DFT results

Calculations on rock-salt LaAs (Fm-3m) with RPBE yield an E_f of -1.56 eV per atom. As measured, it has a formation enthalpy of -73 kcal/mol, or -1.58 eV/atom (NaCl structure).
Calculations on L21 NbRu2Al with RPBE yield an E_f of -0.64 eV per atom.
With PET-MAD-S 1.6 (machine-learned potential), we obtain for MgZnSe2 (R3m) an E_f of -1.15 eV per atom.
Calculations on B2 NbRu with PBE yield an E_f of -0.17 eV per atom.
With vdW-DF-cx, we obtain for SiGe (I-4m2) (remark: doubtful: it includes the strain energy of another functional's geometry) an E_f of 0.27 eV per atom.
Calculations on FePd2Pt (Pmmm) with PET-OMat-S (machine-learned potential) yield an E_f of -0.10 eV per atom.
Calculations on RhTe2 (Pnnm) with SCAN (remark: doubtful: it includes the strain energy of another functional's geometry) yield an E_f of -0.47 eV per atom.
With rev-vdW-DF2, we obtain for Ge2Sn3S5Se5 (P3m1) an E_f of -0.31 eV per atom.